r2SCAN run on Cu2ZnVS4 [I-42m], on the lattice of Cu2ZnSnS4 finished: mean distance to the closest neighbouring atom = 2.316 Å, average V-site bond length (4 nearest neighbors) = 2.288 Å
PBEsol run on BaP2HfO6 [R-3] finished: CBM effective mass = 0.73 m_e
r2SCAN+D3(BJ) run on Hf2Se5S [Pm], on the lattice of Ti2Se5S finished: mean distance to the closest neighbouring atom = 2.484 Å, average Hf-site bond length (8 nearest neighbors) = 2.691 Å
r2SCAN run on ilmenite-type zinc metasilicate [R-3, No. 148], +1% biaxial strain in the (10-10) plane finished: calculated smallest valence-to-conduction band gap at the same k-point = 4.704 eV
PBEsol run on NbAg2 [Immm, No. 71] finished: lowest ω_opt(Γ) (< 0 if imaginary) = 91.63 cm-1
r2SCAN run on CaIrAl4Si2 [P4/mmm, No. 123], +1.2% shear strain between [100] and [001] finished: mean distance to the closest neighbouring atom = 2.546 Å, shortest bond length from Ca to its first coordination sphere = 3.143 Å, longest Ca–neighbour distance in the first coordination sphere = 3.497 Å
PBEsol run on La2GaAl2Sn [P-6m2, No. 187] finished: V/N = 24.8 Å3/atom
r2SCAN run on CsCuF6 [R-3, No. 148] finished: calculated smallest valence-to-conduction band gap at the same k-point = 1.364 eV
HSE06+D3 run on germane (GeH4) [I-43m, No. 217], at 1 GPa (remark: doubtful: two programs disagree under rVV10) finished: CBM effective mass = 0.90 m_e
r2SCAN run on Ca2CN2H2 [P-3m1], on the lattice of Sr2CN2H2 finished: elastic stiffness constant C13 = 11.46 GPa, elastic stiffness constant C33 = 56.11 GPa, elastic stiffness constant C44 = 19.14 GPa, polycrystalline Poisson's ratio ν (Hill average) = 0.177, longitudinal sound speed in the polycrystalline material = 5.377 km s⁻¹, transverse acoustic velocity vT in polycrystalline form = 3.368 km s⁻¹
PBEsol run on ZrMnPd6 [P4/mmm, No. 123], on the lattice of TaMnPd6 finished: compression modulus = 210 GPa
MS0 run on orthorhombic calcium zirconate finished: absorption edge at α = 10 μm⁻¹ = 4.924 eV, reflectivity at 589 nm = 12.59 %, RI at 589 nm = 2.100, extinction coefficient at 589 nm = 0.000, RI at 193 nm = 2.509, extinction coefficient at 193 nm = 1.277 [experiment: refractive index 2.06 (orthorhombic perovskite, at 589 nm, greatest principal value)]
HSE12 run on ScAgZnAl [F-43m, No. 216] finished: calculated E_gap = 0.00 eV
r2SCAN run on MnAl6Ge2 [P-62m, No. 189], on the lattice of MnAl6Sn2 finished: net spin moment = 0.13 Bohr magnetons per atom
PET-OMAD-S (machine-learned potential) run on Hf2CdC [Cmcm, No. 63] finished: polycrystalline shear modulus in the Voigt-Reuss-Hill approximation = 72.66 GPa, isotropic Young's modulus in the Voigt–Reuss–Hill (VRH) scheme = 181.1 GPa, polycrystalline Poisson's ratio ν (Hill average) = 0.246, longitudinal sound speed in the polycrystalline material = 4.238 km s⁻¹, transverse acoustic velocity vT in polycrystalline form = 2.460 km s⁻¹, Debye temperature from elastic constants = 318.3 K
PBEsol run on Pd2Co3Ni2 [R3m], -3% biaxial strain in the (11-20) plane, other dimensions held finished: net spin moment = 1.02 Bohr magnetons per atom
vdW-DF3-opt2 run on BaSr3O3 [Imm2, No. 44] (remark: doubtful: the gap is so narrow that the bands may be inverted) finished: CBM effective mass = 0.26 m_e
DD-PBE0 run on SiC2N4 [Pn-3m, No. 224], +3.6% biaxial strain in the (111) plane (remark: doubtful: the step to a band edge, which was taken from another method's bands, may not hold here) finished: calculated smallest valence-to-conduction band gap at the same k-point = 7.338 eV
HSE06 run on AgInOS [P2_1/c, No. 14], on the lattice of AgGaOS finished: calculated E_gap = 1.28 eV
PBEsol run on Cs2Pb2STe2 [C2/m, No. 12] finished: V/N = 42.6 Å3/atom
PET-MAD-S 1.6+D3(BJ) (machine-learned potential) run on BaGe7P10 [P1, No. 1] finished: ΔEf = -0.19 eV/atom
r2SCAN run on Mg4ZnS5 [R3m, No. 160] finished: ΔEf = -1.51 eV/atom
HSE06 run on Ni4HfSi3 [Cmm2, No. 35] (remark: doubtful: it relaxed to a cell whose proportions differ from the given one's by over 8%) finished: V/N = 13.1 Å3/atom
PET-OMat-S+D3(BJ) (machine-learned potential) run on CaMn2O8 [P-3m1, No. 164] finished: lowest ω_opt(Γ) (< 0 if imaginary) = 32.33 cm-1